Computed values

At the PBE, Reuss's bound, as under hydrostatic pressure level, PbAlO(BO3) [Pnma] shows a B0 of 61 GPa. As measured, La (P63/mmc) has a bulk modulus of 24.3 GPa (dhcp). According to HSE06+D3, dhcp La [P6_3/mmc] has a B0 of 25 GPa.